(11$\bar{2}$0) ordered Cd$_{0.75}$Zn$_{0.25}$S$_{0.75}$Te$_{0.25}$ surface in R3m, 8.3 Å thick film
functional: HSE
remark: doubtful: it includes the strain energy of another functional's geometry
surface energy σ: 0.57 J/m2

Ag2AlBO4 in I-4, (100) surface, 4.8 Å film
functional: GGA-PBEsol
surface energy σ: 1.18 J/m2

MgZn4S3Te2 in R3m, (11-20) surface, 4.0 Å film
functional: HSE03
remark: doubtful: it includes the strain energy of another functional's geometry
surface energy σ: 0.17 J/m2

MgHg2Zn2Te5 in R3m, (11-20) surface, 6.7 Å film
functional: GGA-PBEsol
surface energy σ: 0.27 J/m2

Pb4SnSe5 in C2/m, (110) surface, 8.1 Å film
functional: DFT-LDA
remark: doubtful: it includes the strain energy of another functional's geometry
surface energy σ: 0.53 J/m2

rubidium barium bromide RbBaBr$_3$ in Pmmn, (100) face, 4.9 Å thick film
functional: HSE12s
remark: doubtful: it includes the strain energy of another functional's geometry
surface energy σ: 0.18 J/m2

(100) CdPb$_4$S$_3$Se$_2$ surface in I4mm, 4.2 Å thick film
functional: GGA-PBEsol
surface energy σ: 0.25 J/m2

strontium copper sulfide SrCuS$_2$ in Cmcm, (001) face, 4.5 Å thick film
functional: r²SCAN
surface energy σ: 0.60 J/m2

(001) RhAsTe surface in P2$_1$3, 12.3 Å thick film
functional: r²SCAN
surface energy σ: 0.92 J/m2

(010) AlGa$_2$P$_2$Sb surface in Cm, 6.0 Å thick film
functional: DFT-LDA
remark: doubtful: it includes the strain energy of another functional's geometry
surface energy σ: 0.91 J/m2

ScPt$_2$In intermetallic in P4/mmm, (110) face, 7.3 Å thick film
functional: r²SCAN
surface energy σ: 0.95 J/m2

RbGdTe4 in P4/nbm, (100) surface, 10.1 Å film
functional: HSEsol
remark: doubtful: it includes the strain energy of another functional's geometry
surface energy σ: 0.42 J/m2